Relaxed structures from a DFT study of interstitial H in amorphous In-Hf oxide (In:Hf = 5:1)

They can include metastable forms and reference structures, such as a clean host or a free molecule. Learned potentials proposed many of the starting structures, and made any amorphous part.

A periodic cell (HHf10In50O95, charge -1), relaxed in HSE06:
156
Lattice="12.7366 0 0 0 12.7366 0 0 0 12.7366" pbc="T T T"
O 6.594 9.029 0.011
In 8.913 0.393 0.115
O 4.782 11.184 0.089
O 5.912 4.224 0.216
O 1.8 1.984 0.366
In 4.651 8.43 0.454
O 0.432 11.344 0.468
In 10.016 4.042 0.599
In 3.67 4.695 0.635
In 7.11 5.981 0.692
O 8.883 7.161 0.842
O 11.3 6.092 0.869
In 8.407 9.187 0.896
O 2.915 9.393 0.931
O 4.989 6.516 1.034
O 10.115 11.748 1.028
In 6.808 2.695 1.231
O 5.16 1.165 1.334
O 1.362 4.683 1.352
Hf 6.052 12.127 1.422
In 0.257 2.818 1.553
O 8.27 4.393 1.688
In 1.416 8.043 1.65
O 7.671 0.779 1.881
In 3.13 1.412 1.955
O 2.764 12.026 1.959
O 10.986 2.886 2.07
O 7.618 10.729 2.155
O 3.632 3.483 2.3
O 10.069 9.121 2.293
In 0.604 11.787 2.492
O 0.87 1.102 2.683
In 10.655 7.119 2.661
O 5.074 8.963 2.681
O 2.808 6.919 2.805
O 6.918 6.281 2.937
In 3.416 10.258 2.937
Hf 9.602 11.03 2.904
O 1.298 9.772 3.002
O 0.054 7.237 3.09
In 4.938 6.913 3.26
O 5.323 11.579 3.287
O 6.594 3.13 3.356
In 1.469 5.417 3.376
O 11.616 11.002 3.545
O 0.442 3.554 3.688
Hf 7.994 4.804 3.803
O 9.962 5.539 3.824
In 8.005 1.393 3.877
O 9.545 12.715 4.043
In 4.658 3.293 4.107
In 11.083 3.323 4.124
In 6.473 9.896 4.093
O 3.465 1.46 4.184
O 9.057 3.046 4.339
In 12.618 9.127 4.352
O 4.514 5.356 4.529
O 8.487 10.128 4.476
In 1.195 1.694 4.669
O 10.927 8.078 4.84
O 3.335 10.55 4.999
O 0.78 12.327 5.027
In 4.651 12.467 5.113
O 6.534 0.79 5.203
O 5.768 8.136 5.182
In 11.329 12.467 5.183
O 11.829 1.697 5.394
O 1.921 5.027 5.355
O 8.667 7.305 5.595
O 7.351 4.935 5.722
Hf 9.459 9.168 5.914
O 11.282 4.359 5.984
In 10.425 6.252 5.975
O 5.767 10.837 6.126
O 4.543 3.443 6.261
O 0.548 9.503 6.286
O 10.702 10.822 6.257
Hf 3.667 5.51 6.371
O 3.108 7.436 6.403
In 4.308 9.164 6.36
In 6.925 6.922 6.547
In 1.895 11.334 6.464
O 1.474 2.3 6.702
O 3.44 0.044 6.771
In 0.626 4.445 6.864
In 7.306 0.872 7.079
O 0.02 6.449 7.248
In 3.491 2.035 7.345
O 8.234 2.668 7.282
In 6.463 3.871 7.345
O 7.994 9.332 7.295
O 5.422 5.786 7.44
In 10.164 3.317 7.603
In 1.474 7.993 7.569
O 10.408 8.224 7.577
O 2.741 9.875 7.739
In 12.71 1.341 7.848
O 10.662 1.034 7.933
In 11.873 10.135 7.851
O 5.641 1.735 8.018
O 2.507 4.795 7.952
O 9.916 5.48 8.096
In 6.501 10.597 8.105
O 0.475 11.946 8.104
O 12.198 3.422 8.305
O 5.215 8.82 8.328
O 7.858 12.204 8.37
O 7.639 7.026 8.677
In 11.5 6.828 8.848
O 12.715 8.677 9.049
O 10.129 10.357 8.999
Hf 8.893 8.807 9.073
In 9.943 12.341 9.256
O 3.256 1.816 9.378
O 7.209 4.07 9.469
O 2.345 7.528 9.549
In 3.524 9.515 9.589
In 4.974 0.75 9.798
O 9.85 3.454 9.799
In 5.828 7.237 9.79
O 5.141 11.417 9.769
In 2.646 5.456 9.932
Hf 8.673 5.506 9.923
O 0.416 1.503 10.012
O 4.665 5.565 10.05
O 7.376 9.755 9.965
O 9.796 7.338 10.136
In 0.832 12.076 10.255
In 11.921 3.25 10.361
In 8.223 2.333 10.475
O 11.626 11.723 10.671
O 9.224 0.595 10.826
O 1.234 4.103 10.767
O 12.159 6.449 10.808
O 1.915 10.204 10.814
O 6.24 1.895 10.925
In 5.59 3.958 10.916
In 0.835 8.31 10.979
O 4.79 8.776 11.048
Hf 2.186 2.189 11.144
O 2.531 0.083 11.25
O 7.135 6.241 11.205
Hf 6.193 10.499 11.417
O 3.77 3.23 11.652
O 9.611 5.333 11.678
H 3.044 5.633 11.979
O 9.631 9.304 11.977
Hf 10.431 7.308 12.118
O 11.894 3.543 12.379
O 12.064 8.651 12.417
In 11.335 10.608 12.393
O 7.235 11.881 12.415
In 0.337 5.425 12.454
O 8.569 2.471 12.599
O 1.561 7.151 12.551
In 2.556 11.269 12.681

A periodic cell (HHf10In50O95, charge -1), relaxed in r2SCAN:
156
Lattice="12.7366 0 0 0 12.7366 0 0 0 12.7366" pbc="T T T"
O 12.323 8.526 0.138
O 4.931 11.076 0.118
O 0.464 11.564 0.066
O 5.829 4.205 0.342
O 1.821 1.94 0.366
In 4.687 8.509 0.407
In 10.02 3.878 0.527
In 7.121 5.928 0.683
O 11.366 5.961 0.839
O 2.852 9.372 0.812
In 3.524 4.958 0.91
O 4.994 6.553 0.919
O 8.976 7.069 0.887
In 8.475 9.111 0.967
O 10.137 11.644 1.008
In 6.844 2.591 1.097
O 5.161 1.109 1.32
O 1.332 4.663 1.277
In 1.328 7.973 1.438
Hf 6.196 12.126 1.441
In 0.264 2.758 1.542
O 8.29 4.282 1.613
O 2.718 12.026 1.835
O 7.712 0.759 1.879
In 3.159 1.408 1.963
O 10.982 2.781 2.032
O 7.633 10.649 2.222
In 0.515 11.781 2.172
O 3.525 3.482 2.41
O 10.131 9.123 2.354
O 2.849 6.672 2.48
In 10.729 7.086 2.634
O 5.011 8.944 2.634
O 0.841 1.007 2.731
O 1.218 9.811 2.829
In 3.362 10.271 2.842
O 6.942 6.275 2.865
Hf 9.656 11.074 2.918
O 0.133 7.195 3.065
In 4.967 6.908 3.237
O 5.302 11.563 3.232
O 6.584 3.16 3.296
In 1.435 5.386 3.374
O 0.439 3.54 3.623
O 11.679 11.169 3.579
Hf 7.987 4.769 3.765
O 10.012 5.475 3.77
In 7.931 1.409 3.859
In 11.041 3.369 4.043
In 6.517 9.908 4.046
In 4.678 3.245 4.141
O 9.43 12.687 4.138
O 3.405 1.409 4.202
In 12.625 9.236 4.309
O 9.017 3.045 4.376
O 4.523 5.351 4.512
O 8.559 10.092 4.503
In 1.133 1.715 4.693
O 11.008 8.067 4.825
O 3.225 10.605 4.927
O 5.806 8.121 5.094
In 4.569 12.449 5.069
O 6.338 0.944 5.154
O 11.735 1.79 5.247
O 1.921 5.004 5.357
In 11.126 12.568 5.42
O 8.778 7.238 5.594
O 7.335 4.972 5.669
O 0.569 12.635 5.78
In 10.544 6.224 5.94
Hf 9.538 9.144 5.911
O 11.317 4.318 5.985
O 5.753 10.811 6.015
O 3.117 7.448 6.22
O 4.593 3.444 6.328
In 4.317 9.173 6.256
O 0.589 9.506 6.259
O 10.799 10.718 6.327
Hf 3.676 5.516 6.362
In 6.982 6.991 6.537
In 1.889 11.302 6.576
O 1.569 2.357 6.726
O 3.465 0 6.857
In 0.649 4.369 6.911
In 7.156 0.862 7.033
O 12.705 6.398 7.202
O 8.182 2.625 7.297
In 6.494 3.951 7.326
O 7.99 9.139 7.252
In 3.574 1.994 7.438
O 5.424 5.872 7.433
In 1.508 7.935 7.445
In 10.183 3.172 7.503
O 10.715 0.845 7.654
In 0.104 1.125 7.725
O 10.491 8.186 7.651
O 2.797 9.815 7.687
O 8.043 11.973 7.748
O 2.457 5.011 7.965
In 6.553 10.556 8.011
O 9.945 5.363 8.142
In 11.925 10.068 8.057
O 5.62 1.567 8.211
O 5.263 8.823 8.235
O 12.199 3.157 8.27
O 0.445 11.846 8.406
O 7.675 6.943 8.698
H 0.065 8.52 8.654
In 11.484 6.687 8.854
O 10.079 10.371 9.037
Hf 8.947 8.736 9.054
In 9.735 12.377 9.078
O 7.099 4.101 9.428
O 3.368 2.275 9.482
O 2.215 7.671 9.493
In 3.648 9.653 9.538
O 9.787 3.238 9.732
In 5.869 7.276 9.755
O 5.256 11.398 9.771
Hf 8.677 5.419 9.904
O 7.435 9.714 9.902
In 2.53 5.584 10
In 4.852 0.755 10.067
O 4.542 5.787 10.146
O 0.542 1.377 10.196
O 9.775 7.26 10.162
O 8.302 0.345 10.338
In 11.842 3.005 10.328
In 7.958 2.332 10.356
O 12.329 9.995 10.448
O 1.038 4.162 10.602
In 0.392 11.992 10.563
O 12.216 6.7 10.799
O 2.184 10.404 10.815
In 5.437 4.168 11.03
O 4.879 8.799 10.998
O 10.91 12.371 11.046
In 0.937 8.477 11.067
O 6.008 2.121 11.154
Hf 2.215 2.321 11.162
O 7.119 6.089 11.223
O 3.145 0.417 11.332
Hf 6.339 10.465 11.395
O 9.714 5.249 11.621
O 3.371 3.971 11.748
O 9.741 9.141 12.024
Hf 10.497 7.195 12.14
In 9.196 0.201 12.34
O 11.906 3.41 12.336
In 0.315 5.332 12.329
O 1.845 6.877 12.271
In 11.331 10.467 12.312
O 8.692 2.274 12.423
In 2.82 11.414 12.541
O 7.403 11.757 12.48
O 6.72 8.926 12.694

A periodic cell (HHf10In50O95, charge -1), relaxed in HSE06:
156
Lattice="12.7366 0 0 0 12.7366 0 0 0 12.7366" pbc="T T T"
O 12.347 8.567 0.124
O 4.93 11.079 0.122
O 0.47 11.563 0.053
O 5.904 4.187 0.335
O 1.844 1.955 0.433
In 4.692 8.495 0.406
In 10.028 3.876 0.534
In 7.125 5.904 0.691
O 11.366 6.001 0.845
O 2.88 9.373 0.825
In 3.486 4.978 0.926
O 4.989 6.539 0.913
O 8.934 7.06 0.864
In 8.46 9.088 0.928
O 10.116 11.604 0.986
In 6.874 2.584 1.132
O 5.205 1.103 1.304
O 1.303 4.665 1.305
In 1.336 7.988 1.429
Hf 6.211 12.107 1.436
In 0.269 2.751 1.562
O 8.318 4.27 1.635
O 2.727 12.036 1.831
O 7.714 0.742 1.9
In 3.232 1.411 1.927
O 11.011 2.84 2.067
In 0.543 11.755 2.141
O 7.629 10.61 2.208
O 10.099 9.068 2.338
O 3.573 3.481 2.385
O 2.842 6.65 2.472
In 10.731 7.07 2.642
O 5.013 8.923 2.649
O 0.723 0.965 2.744
O 1.247 9.802 2.83
In 3.382 10.275 2.835
O 6.926 6.227 2.869
Hf 9.629 11.011 2.874
O 0.138 7.207 3.06
In 4.97 6.891 3.227
O 5.317 11.543 3.233
O 6.597 3.13 3.321
In 1.413 5.394 3.378
O 11.684 11.087 3.514
O 0.462 3.505 3.663
Hf 8.005 4.738 3.76
O 10.018 5.481 3.794
In 7.958 1.372 3.872
O 3.432 1.403 4.146
In 4.687 3.261 4.128
In 11.07 3.309 4.102
In 6.512 9.886 4.061
O 9.479 12.658 4.056
In 12.661 9.184 4.295
O 9.042 3.011 4.355
O 4.496 5.352 4.503
O 8.552 10.066 4.498
In 1.214 1.685 4.643
O 11.025 8.057 4.841
O 3.255 10.583 4.92
O 5.806 8.11 5.109
In 4.603 12.437 5.063
O 6.397 0.878 5.166
In 11.232 12.457 5.191
O 11.756 1.715 5.356
O 1.882 5.069 5.36
O 8.794 7.247 5.637
O 0.624 12.573 5.647
O 7.342 4.975 5.658
In 10.53 6.198 5.929
Hf 9.559 9.148 5.918
O 11.302 4.295 6.012
O 5.747 10.786 6.018
O 0.608 9.513 6.23
O 4.582 3.431 6.31
O 3.115 7.448 6.277
In 4.315 9.161 6.267
O 10.812 10.75 6.302
Hf 3.663 5.511 6.354
In 6.986 6.98 6.525
In 1.917 11.299 6.546
O 1.551 2.346 6.662
O 3.453 0.027 6.789
In 0.645 4.368 6.913
In 7.149 0.899 7.068
O 12.711 6.393 7.246
O 8.157 2.664 7.283
In 6.485 3.97 7.318
O 8.01 9.167 7.252
In 3.538 2 7.439
O 5.425 5.864 7.404
In 12.69 1.145 7.479
In 1.487 7.958 7.452
In 10.158 3.191 7.597
O 10.5 8.216 7.667
O 2.791 9.835 7.697
O 10.623 0.977 7.818
O 7.993 12.003 7.792
O 2.471 4.943 7.946
In 11.924 10.124 8.042
In 6.553 10.553 8.003
O 9.935 5.378 8.149
O 5.572 1.56 8.195
O 5.253 8.843 8.246
O 12.229 3.154 8.284
O 0.377 11.951 8.361
H 0.069 8.592 8.633
O 7.649 6.973 8.701
In 11.464 6.701 8.856
Hf 8.945 8.759 9.048
O 10.081 10.399 9.014
In 9.693 12.385 9.1
O 7.112 4.111 9.422
O 3.313 2.228 9.476
O 2.164 7.64 9.493
In 3.658 9.695 9.538
O 9.8 3.287 9.79
In 5.846 7.277 9.755
O 5.236 11.414 9.775
Hf 8.656 5.444 9.916
O 7.442 9.75 9.901
In 2.523 5.568 9.953
In 4.852 0.78 10.065
O 4.527 5.774 10.115
O 9.753 7.27 10.158
In 11.883 2.998 10.338
O 8.297 0.391 10.363
O 0.54 1.397 10.425
In 7.976 2.371 10.409
O 12.351 10.038 10.428
In 0.322 12.047 10.541
O 1.065 4.189 10.636
O 12.188 6.712 10.799
O 2.201 10.399 10.818
O 4.871 8.797 10.988
O 6.006 2.158 11.11
In 5.448 4.201 11.051
In 0.93 8.492 11.061
O 10.877 12.346 11.066
Hf 2.246 2.311 11.213
O 7.079 6.09 11.217
O 3.209 0.447 11.401
Hf 6.315 10.472 11.384
O 9.671 5.269 11.649
O 3.401 3.976 11.791
O 9.752 9.135 12.021
Hf 10.481 7.189 12.137
In 9.187 0.183 12.341
O 11.899 3.453 12.341
In 0.313 5.35 12.34
O 1.811 6.901 12.305
In 11.339 10.463 12.296
O 8.708 2.256 12.461
In 2.82 11.415 12.532
O 7.396 11.75 12.475
O 6.699 8.938 12.683

A periodic cell (HHf10In50O95, charge -1), relaxed in r2SCAN:
156
Lattice="12.7366 0 0 0 12.7366 0 0 0 12.7366" pbc="T T T"
O 4.907 11.138 0.11
In 9.109 0.519 0.26
O 1.82 1.97 0.288
O 5.769 4.264 0.394
In 4.782 8.627 0.421
O 0.499 11.535 0.388
In 9.979 3.969 0.59
In 7.102 5.942 0.764
O 8.891 7.14 0.824
In 8.506 9.2 0.833
O 2.892 9.374 0.818
In 3.463 5.039 0.873
O 11.317 6.011 0.871
O 5.011 6.652 0.924
O 10.153 11.635 1.04
In 6.743 2.68 1.251
O 1.226 4.627 1.298
O 5.159 1.15 1.367
In 1.357 7.968 1.405
Hf 6.155 12.155 1.43
In 0.188 2.727 1.493
O 8.277 4.344 1.717
In 3.113 1.448 1.934
O 2.789 12.041 1.899
O 7.728 0.781 1.962
O 10.897 2.706 2.046
O 7.635 10.665 2.146
O 10.088 9.057 2.314
O 3.487 3.52 2.366
O 2.813 6.625 2.438
In 0.639 11.767 2.497
O 5.058 8.955 2.626
O 0.884 1.093 2.652
In 10.68 7.057 2.674
O 6.911 6.236 2.948
O 1.312 9.709 2.893
In 3.409 10.273 2.86
Hf 9.632 10.982 2.923
O 0.111 7.187 3.043
In 4.943 6.903 3.233
O 5.354 11.584 3.238
O 6.568 3.118 3.396
In 1.374 5.338 3.358
O 11.636 10.921 3.55
O 0.353 3.471 3.665
O 9.997 5.45 3.83
Hf 7.982 4.744 3.851
In 7.929 1.321 4.043
In 6.503 9.857 4.034
O 9.567 12.677 4.049
In 11.041 3.218 4.136
In 4.617 3.28 4.116
O 3.432 1.428 4.18
In 12.705 9.062 4.332
O 9.026 2.994 4.382
O 4.39 5.366 4.474
O 8.529 10.073 4.499
In 1.214 1.687 4.673
O 10.986 8.011 4.846
O 3.263 10.584 4.914
O 0.796 12.303 4.91
O 5.745 8.045 5.094
In 4.649 12.47 5.101
In 11.35 12.365 5.191
O 6.452 0.822 5.377
O 1.772 5.022 5.369
O 11.82 1.597 5.555
O 7.284 4.911 5.737
O 8.742 7.201 5.661
Hf 9.54 9.089 5.901
O 5.719 10.681 5.938
O 11.255 4.225 6.033
In 10.511 6.153 5.974
In 4.25 9.161 6.207
O 4.463 3.453 6.263
Hf 3.56 5.503 6.329
O 3.018 7.456 6.306
O 0.526 9.537 6.282
O 10.707 10.781 6.351
In 1.849 11.33 6.436
In 6.912 6.913 6.567
O 1.473 2.33 6.724
O 3.41 0.031 6.788
In 0.552 4.413 7.005
O 8.136 2.609 7.241
O 12.608 6.457 7.208
O 7.902 9.154 7.176
In 3.488 2.017 7.4
In 6.366 3.834 7.372
O 5.303 5.809 7.38
In 7.254 0.761 7.451
In 1.394 8.043 7.54
In 10.06 3.26 7.663
O 10.373 8.325 7.687
O 2.809 9.9 7.681
In 6.869 10.881 7.737
In 12.637 1.359 7.78
O 2.427 4.914 7.968
H 4.664 7.528 8.036
In 11.727 10.297 8.149
O 0.496 12.005 8.063
O 5.535 1.753 8.183
O 9.888 5.459 8.157
O 10.645 1.073 8.285
O 5.059 8.4 8.252
O 12.072 3.35 8.45
O 7.578 6.963 8.738
In 11.436 6.84 8.891
Hf 8.807 8.747 9.023
O 9.74 10.539 8.982
O 12.673 8.7 9.075
O 3.228 2.206 9.473
O 7.015 4.093 9.492
O 2.338 7.61 9.467
In 3.579 9.638 9.544
O 7.946 0.393 9.572
In 9.944 12.444 9.706
O 9.536 3.388 9.831
O 7.197 9.722 9.755
O 5.019 11.441 9.83
Hf 8.635 5.402 9.939
In 4.709 0.774 10.003
In 2.607 5.541 9.983
O 0.46 1.456 10.096
In 5.96 7.369 10.084
O 4.601 5.837 10.19
O 9.683 7.326 10.187
In 0.949 12.121 10.223
O 11.81 11.28 10.424
In 7.851 2.232 10.46
In 11.414 2.588 10.466
O 1.079 4.212 10.622
O 1.964 10.254 10.807
O 12.128 6.631 10.864
In 0.939 8.289 10.966
O 4.819 8.918 11.025
O 2.76 0.184 11.134
Hf 2.066 2.466 11.108
In 5.441 4.164 11.064
O 5.848 2.06 11.161
O 7.138 6.103 11.32
Hf 6.292 10.678 11.294
O 10.356 0.892 11.357
O 3.39 3.981 11.739
O 9.677 5.3 11.669
O 9.911 9.252 12.011
Hf 10.462 7.219 12.136
O 11.839 3.419 12.335
In 0.254 5.28 12.297
O 1.851 6.782 12.296
In 11.527 10.564 12.433
O 7.38 12.004 12.373
O 8.395 2.458 12.536
O 6.763 9.093 12.53
In 2.656 11.339 12.618
O 12.454 8.604 12.722

A periodic cell (HHf10In50O95, charge -1), relaxed in HSE06:
156
Lattice="12.7366 0 0 0 12.7366 0 0 0 12.7366" pbc="T T T"
O 4.894 11.138 0.118
In 9.083 0.481 0.246
O 1.807 1.968 0.305
O 5.826 4.252 0.367
In 4.784 8.609 0.421
O 0.499 11.519 0.399
In 9.985 3.961 0.58
In 7.105 5.931 0.749
O 8.866 7.145 0.811
In 8.5 9.194 0.831
O 2.908 9.366 0.824
In 3.434 5.036 0.879
O 11.309 6.027 0.866
O 5 6.634 0.92
O 10.15 11.624 1.04
In 6.75 2.668 1.252
O 1.204 4.628 1.306
O 5.167 1.139 1.363
In 1.358 7.975 1.398
Hf 6.151 12.142 1.43
In 0.2 2.73 1.507
O 8.292 4.34 1.704
In 3.124 1.44 1.926
O 2.79 12.033 1.899
O 7.727 0.768 1.963
O 10.932 2.76 2.055
O 7.644 10.653 2.151
O 3.514 3.507 2.338
O 10.077 9.036 2.32
O 2.801 6.609 2.431
In 0.647 11.761 2.488
O 5.053 8.939 2.64
O 0.876 1.081 2.66
In 10.687 7.054 2.672
O 6.899 6.21 2.932
O 1.322 9.707 2.891
In 3.415 10.27 2.861
Hf 9.636 10.961 2.923
O 0.109 7.195 3.032
In 4.947 6.889 3.219
O 5.361 11.568 3.243
O 6.566 3.104 3.385
In 1.352 5.351 3.358
O 11.647 10.911 3.544
O 0.37 3.464 3.692
Hf 7.985 4.721 3.823
O 9.981 5.477 3.835
In 7.946 1.302 4.034
In 6.508 9.848 4.043
In 4.618 3.28 4.096
O 9.577 12.655 4.053
O 3.44 1.43 4.157
In 11.056 3.195 4.152
O 9.039 2.976 4.344
In 12.716 9.058 4.324
O 4.382 5.364 4.459
O 8.536 10.053 4.503
In 1.224 1.666 4.67
O 11.005 8.008 4.867
O 3.28 10.578 4.912
O 0.801 12.297 4.922
O 5.751 8.046 5.105
In 4.666 12.471 5.094
In 11.367 12.345 5.181
O 6.477 0.807 5.365
O 1.754 5.08 5.366
O 11.818 1.574 5.556
O 7.293 4.91 5.714
O 8.757 7.216 5.717
Hf 9.568 9.096 5.917
O 5.727 10.678 5.937
O 11.242 4.229 6.031
In 10.5 6.145 5.961
O 4.457 3.444 6.239
In 4.256 9.17 6.209
O 0.582 9.518 6.245
Hf 3.565 5.493 6.316
O 3.055 7.452 6.369
O 10.748 10.785 6.374
In 1.86 11.326 6.435
In 6.909 6.892 6.548
O 1.47 2.33 6.708
O 3.409 0.051 6.75
In 0.547 4.423 6.991
O 8.147 2.632 7.247
O 12.611 6.457 7.237
O 7.927 9.192 7.178
In 3.481 2.025 7.391
In 6.372 3.84 7.359
O 5.321 5.775 7.367
In 7.246 0.799 7.455
In 1.392 8.049 7.538
In 10.065 3.289 7.698
O 10.373 8.357 7.719
O 2.827 9.914 7.688
In 6.921 10.919 7.691
In 12.641 1.37 7.776
O 2.432 4.883 7.944
H 4.554 7.576 8.037
O 0.503 12.018 8.068
O 5.525 1.776 8.169
O 9.887 5.47 8.168
In 11.719 10.322 8.201
O 10.672 1.111 8.35
O 5.029 8.392 8.27
O 12.086 3.358 8.437
O 7.561 6.989 8.731
In 11.424 6.862 8.891
Hf 8.786 8.764 9.026
O 9.739 10.56 9.004
O 12.682 8.715 9.067
O 3.213 2.177 9.467
O 7.013 4.1 9.502
O 2.318 7.596 9.467
O 7.955 0.447 9.561
In 3.58 9.662 9.554
O 7.198 9.787 9.733
In 9.922 12.459 9.706
O 9.542 3.401 9.85
Hf 8.62 5.423 9.945
In 2.591 5.537 9.934
O 4.98 11.461 9.868
In 4.705 0.781 9.992
In 5.913 7.327 10.047
O 0.458 1.466 10.109
O 4.572 5.794 10.19
O 9.665 7.338 10.188
In 0.95 12.133 10.226
O 11.826 11.283 10.428
In 7.85 2.259 10.471
In 11.399 2.55 10.465
O 1.119 4.23 10.641
O 1.969 10.251 10.807
O 12.111 6.636 10.86
In 0.933 8.286 10.963
O 4.826 8.901 11.015
O 5.844 2.056 11.135
Hf 2.071 2.461 11.124
In 5.425 4.142 11.069
O 2.732 0.182 11.154
O 7.121 6.137 11.303
Hf 6.269 10.665 11.294
O 10.348 0.862 11.37
O 9.647 5.309 11.681
O 3.407 3.938 11.786
O 9.914 9.253 12.031
Hf 10.445 7.217 12.135
O 11.832 3.426 12.312
In 0.245 5.284 12.294
O 1.818 6.792 12.317
In 11.532 10.564 12.43
O 7.364 11.993 12.372
O 8.399 2.429 12.544
O 6.747 9.11 12.552
In 2.65 11.327 12.622
O 12.469 8.624 12.71

A periodic cell (Hf10In50O95), relaxed in r2SCAN:
155
Lattice="12.7366 0 0 0 12.7366 0 0 0 12.7366" pbc="T T T"
O 4.861 11.179 0.084
In 9.048 0.493 0.227
O 1.782 1.869 0.281
O 5.864 4.232 0.265
In 4.714 8.504 0.362
O 0.532 11.478 0.477
In 9.957 3.935 0.551
In 7.105 5.941 0.648
In 3.429 5.017 0.823
O 11.311 5.971 0.839
O 8.907 7.114 0.829
O 2.887 9.348 0.811
O 4.986 6.563 0.919
In 8.51 9.167 0.858
O 10.169 11.694 1.013
In 6.759 2.692 1.248
O 1.218 4.577 1.276
O 5.16 1.165 1.354
In 1.353 7.954 1.407
Hf 6.119 12.155 1.431
In 0.183 2.69 1.481
O 8.276 4.357 1.706
O 7.704 0.774 1.944
In 3.126 1.461 1.938
O 2.841 12.028 1.937
O 10.908 2.734 2.043
O 7.65 10.7 2.117
O 10.099 9.087 2.303
O 3.51 3.541 2.363
O 2.804 6.614 2.435
In 10.662 7.064 2.637
O 5.068 8.948 2.592
In 0.698 11.769 2.552
O 0.942 1.111 2.676
O 6.903 6.263 2.887
O 1.35 9.684 2.94
In 3.427 10.236 2.883
Hf 9.642 11.021 2.89
O 0.088 7.171 3.023
In 4.937 6.907 3.188
In 1.371 5.333 3.344
O 5.388 11.595 3.295
O 6.575 3.115 3.404
O 11.653 10.938 3.519
O 0.363 3.485 3.672
Hf 7.974 4.792 3.801
O 9.96 5.504 3.828
In 7.998 1.369 3.965
In 6.508 9.899 4.019
O 9.62 12.735 3.989
In 4.624 3.339 4.125
In 11.05 3.282 4.123
O 3.492 1.466 4.208
In 12.668 9.052 4.302
O 9.04 3.048 4.391
O 4.479 5.422 4.525
O 8.506 10.17 4.471
In 1.248 1.716 4.68
O 10.943 8.059 4.824
O 0.827 12.311 4.891
O 3.355 10.586 4.954
O 5.756 8.188 5.111
In 11.384 12.411 5.134
In 4.649 12.493 5.151
O 6.596 0.711 5.335
O 1.857 5.014 5.343
O 11.848 1.633 5.558
O 8.663 7.331 5.594
O 7.283 5 5.701
Hf 9.475 9.184 5.892
O 11.264 4.324 5.99
In 10.432 6.246 5.968
O 5.741 10.89 6.208
O 4.546 3.493 6.307
O 3.03 7.487 6.281
In 4.282 9.185 6.32
O 0.514 9.528 6.265
O 10.691 10.844 6.277
Hf 3.595 5.563 6.356
In 1.865 11.329 6.422
In 6.881 6.977 6.522
O 1.49 2.367 6.717
O 3.34 0.079 6.781
In 0.564 4.439 6.94
O 8.142 2.699 7.207
O 12.673 6.469 7.214
In 7.251 0.858 7.269
O 7.983 9.418 7.263
In 3.49 2.068 7.408
In 6.419 3.958 7.351
O 5.33 5.901 7.482
In 1.43 8.02 7.541
In 10.081 3.341 7.604
O 10.385 8.255 7.59
O 2.731 9.897 7.718
In 12.655 1.378 7.755
O 2.444 4.907 7.94
In 11.845 10.171 7.907
O 0.457 11.983 8.038
O 5.482 1.523 8.104
O 9.862 5.481 8.1
In 6.429 10.565 8.14
O 10.666 1.14 8.295
O 5.212 8.786 8.267
O 12.084 3.393 8.409
O 7.61 7.04 8.636
In 11.455 6.805 8.866
Hf 8.887 8.767 9.027
O 10.045 10.4 8.987
O 7.915 0.093 9.061
O 12.697 8.676 9.072
O 6.976 4.077 9.45
O 3.308 2.247 9.496
O 2.378 7.584 9.477
In 10.016 12.327 9.533
In 3.563 9.55 9.561
In 5.781 7.193 9.722
O 5.123 11.357 9.745
O 9.498 3.406 9.766
In 4.697 0.683 9.94
Hf 8.58 5.426 9.925
In 2.566 5.504 9.949
O 7.455 9.87 9.917
O 0.453 1.441 10.042
O 9.728 7.297 10.148
In 0.943 12.079 10.177
O 4.536 5.689 10.285
In 7.992 2.04 10.36
In 11.372 2.556 10.367
O 1.121 4.173 10.648
O 11.779 11.5 10.643
O 12.146 6.59 10.848
O 1.96 10.228 10.815
O 6.006 1.878 11.019
In 5.418 3.952 10.995
In 0.942 8.249 10.97
O 4.877 8.823 10.992
O 2.781 0.141 11.066
O 9.879 0.955 11.064
Hf 2.073 2.401 11.113
O 7.128 6.232 11.184
Hf 6.289 10.569 11.398
O 9.619 5.29 11.653
O 3.441 3.772 11.827
O 9.923 9.218 12.04
Hf 10.46 7.191 12.109
O 11.794 3.337 12.264
In 0.232 5.23 12.288
O 1.867 6.726 12.3
O 7.343 11.99 12.367
O 8.387 2.452 12.538
In 11.546 10.54 12.49
In 2.634 11.332 12.638
O 12.468 8.57 12.721
O 6.714 9.071 12.665
